DFT results

Compound & Space group & System & Functional & Remark & E$_{vac}$ − E$_{F}$ [eV] \\
\hline
Co$_{2}$CuPt$_{2}$ (110) surface & Imm2, no. 44 & t$_{film}$ = 4.3 Å & HISS & doubtful: the run may have ended in a false, metastable or unconverged electronic or spin state & 5.08 \\
C$_{3}$NbTa$_{2}$ (001) surface & Cmcm, no. 63 & t$_{film}$ = 4.4 Å & GGA-PBEsol & - & 3.41 \\
C$_{2}$SeTeZr$_{4}$ (11$\bar{2}$0) surface & P$\bar{6}$m2, no. 187 & t$_{film}$ = 3.5 Å & LDA & - & 4.35 \\
ScGeTe3 & - & Se substituting for Te (next to 3 Ge and 3 Sc) in a sheet, 1 in 12 & r²SCAN & - & 5.47 \\
As$_{2}$Ca (001) surface & Pnma, no. 62 & t$_{film}$ = 20.7 Å & LDA & - & 3.74 \\
Al$_{3}$Ga$_{2}$PtSc$_{3}$ (10$\bar{1}$0) surface & P$\bar{6}$2m, no. 189 & t$_{film}$ = 17.3 Å & HSE & - & 3.81 \\
orthorhombic ruthenium diboride (100) surface & - & t$_{film}$ = 8.6 Å & WC & - & 5.11 \\
Sc$_{4}$Zn (101) surface & I4/mmm, no. 139 & t$_{film}$ = 12.7 Å & GAM & - & 3.09 \\